- NiAl2Li3O6 (C2/m, no. 12): LDA+U highest spin magnetic moment among all atomic sites 0.999 μ_B